crystal  symmetry  functional  density [g/cm³]  energy above competing phases [meV/atom]  cohesive energy [eV/atom]  states at Fermi level [per eV per atom]
ClKRb  P4/nmm, No. 129  r2SCAN+rVV10  1.89  67  2.48  0.29